First-principles data

Q: What does hybrid DFT (HSE06) give for Ca5Y3Mn3Ti5O24 in No. 1?
A: The largest unsigned sphere-projected magnetic moment among manganese sites is 3.33 μB.

Q: What does DFT (r2SCAN) give for Y2AlS in No. 63?
A: The L* is 73, the redness (a*) is 0.00, the CIELAB b* is 12 and the C* is 12.